Calculated properties

(11-20)-oriented wurtzite LiCl surface, film 7.9 angstroms in thickness | vdW-DF-cx | specific surface energy: 0.35 J/m^2
delta-TiH2 (space group Fm-3m), (111) surface, 7.7 Å film | optB88-vdW | specific surface energy: 1.50 J/m^2
Hg2Cd2S3Se (space group R3m), Sb_{Hg} (next to 3 S and 1 Se), 1 out of 8 | DFT-PBE | unit-cell parameter a: 4.283 Å | lattice parameter c: 42.19 Å | mean dopant–neighbour distance over the 4 closest atoms: 2.719 Å | relative change in mean atomic volume: 2.062 %
MoN (space group P63/mmc), (10-10) surface, 7.4 Å film | PET-OMat-S (machine-learned potential) | specific surface energy: 1.72 J/m^2
tetragonal WSi2 (space group I4/mmm), (001) surface, 3.9 Å film | DFT-PBE | mean NN distance: 2.534 Å | z_max − z_min of the slab's atomic positions: 2.500 Å | minimum interatomic distance: 2.500 Å
CoAl, (100) film, about 8 Å thick (on the ordered crystal's own axes), with Ge for the outermost Al | DFT-PBE | near-Fermi-level density of states (DOS, window half-width ≈ 0.2 eV): 0.942 states/eV per atom | spin polarization near EF: -24.62 % | largest single-site spin moment (m_max): 1.218 Bohr magnetons
InAl2P3 (space group P3m1), (11-20) surface, 4.0 Å film | DFT-PBE | ionization potential (IP): 5.72 eV
Hg3CdSeSTe2 (space group Cm) | DFT (LDA) | Voigt–Reuss–Hill shear modulus: 13.23 GPa | E_Hill: 36.61 GPa | Γ-point frequency of the computational cell's topmost phonon branch: 248.8 cm^-1 | mixing energy relative to CdHg3Se2Te2 and CdHg3S2Te2 in the Cmm2 structure: 0.829 meV per atom | Hill-averaged Poisson ratio: 0.383 | isotropic aggregate VP: 3.053 km/s
SrAlSi (space group P-6m2), Bi substituting for Si, 1 in 8 | DFT (r2SCAN) | unit-cell parameter a: 4.304 Å | lattice parameter c: 4.778 Å | mean dopant–neighbour distance over the 3 closest atoms: 2.697 Å | relative change in mean atomic volume: 2.535 %
GeSiN2O (space group Cm), Ga_{Si}, dopant: Ga, 25% | DFT-PBE (remark: doubtful) | total spin moment per cell: 0.998 Bohr magnetons | largest single-site spin moment (m_max): 0.210 Bohr magnetons
α-GeSe (space group Pnma), ultrathin sheet, 2-layer stack | DFT (LDA) (remark: doubtful) | cleavage energy: 0.42 J/m^2
marcasite-type RuAs2 (space group Pnnm), Ir substituting for Ru, 1 in 8 | DFT (r2SCAN) (remark: doubtful: it includes the strain energy of another functional's geometry) | ΔE_sub: 0.12 eV
(010)-oriented β-NaFeO2-type MgSiN2 surface, film 12.9 angstroms in thickness | DFT (LDA) (remark: doubtful: it includes the strain energy of another functional's geometry) | specific surface energy: 2.33 J/m^2
(100)-oriented In2BAs3 surface (space group Imm2), film 3.9 angstroms in thickness | DFT-PBEsol | computed electronic band gap: 1.15 eV
(110)-oriented chalcopyrite AlCuSe2 surface, film 8.0 angstroms in thickness | DFT-PBE | ionization potential (IP): 5.32 eV
3R-WS2 (space group R3m), ultrathin sheet, 2-layer stack | rev-vdW-DF2 | cleavage energy: 0.42 J/m^2
rock-salt CaO (space group Fm-3m), (110) surface, 6.8 Å film | DFT (r2SCAN) | electron affinity: 1.13 eV [observed: CaO (Fm-3m): electron affinity = 1 eV]
Hg2PBr (space group R3m) | DFT-PBE | ΔEf: -0.13 eV per atom
SnRb2Br4Cl2 (space group I4/mmm) | SevenNet-l3i5 (machine-learned potential) | Γ-point frequency of the computational cell's topmost phonon branch: 268.9 cm^-1 | mixing energy relative to Rb2SnBr6 and Rb2SnCl6 in the Fm-3m structure: 4.228 meV per atom
(11-20)-oriented Al3NiPt surface (space group P3m1), film 6.2 angstroms in thickness | DFT-PBE | specific surface energy: 1.48 J/m^2
(110)-oriented PbCoNb surface (space group F-43m), film 4.2 angstroms in thickness | DFT-PBE (remark: doubtful: it includes the strain energy of another functional's geometry) | specific surface energy: 1.36 J/m^2
(11-20)-oriented GaAuSc surface (space group P6_3mc), film 4.4 angstroms in thickness | DFT-PBE | near-Fermi-level density of states (DOS, window half-width ≈ 0.2 eV): 1.019 states/eV per atom
Ti2ZrHfO8 (space group I-4), Cu_{i}×, 24-atom supercell | DFT-PBEsol (remark: doubtful) | total spin moment per cell: 0.316 Bohr magnetons | largest single-site spin moment (m_max): 0.232 Bohr magnetons
(100)-oriented CoVSi surface (space group Pnma), film 11.8 angstroms in thickness | DFT-PBE | work function Φ: 4.83 eV
TiSi (space group Cmmm), (100) surface, 10.9 Å film | DFT-PBE | work function Φ: 3.87 eV
(010)-oriented ordered Hf0.5Zr0.5O2 surface (space group P2_1/m), film 5.4 angstroms in thickness | HSE06@PBE | computed Eg^dir: 4.733 eV
PbCsCl3 (space group R3m) | DFT (r2SCAN) | average high-frequency dielectric constant: 3.642 | long-wavelength refractive index n∞ averaged over polarisation directions: 1.909
CuCo3 (space group Pm-3m) | DFT-PBEsol (remark: doubtful: it includes the strain energy of another functional's geometry) | enthalpy of mixing ΔH_mix with respect to pure Fm-3m copper and Fm-3m cobalt: 119.4 meV per atom
(001)-oriented HfGeO4 surface (space group P2/c), film 9.9 angstroms in thickness | DFT-PBE | electron affinity: 3.07 eV
Sn4PdNiAg10 (space group Fmm2) | DFT (LDA) (remark: doubtful: it includes the strain energy of another functional's geometry) | mixing energy relative to Ag5NiSn2 and Ag5PdSn2 in the Pmm2 structure: 0.055 meV per atom
(11-20)-oriented NiCo2Si6 surface (space group P-3m1), film 5.7 angstroms in thickness | MACE-MPA-0 (machine-learned potential) | specific surface energy: 1.47 J/m^2
TaSiC2 (space group P-4m2) | DFT (r2SCAN) | near-Fermi-level density of states (DOS, window half-width ≈ 0.4 eV): 0.503 states/eV per atom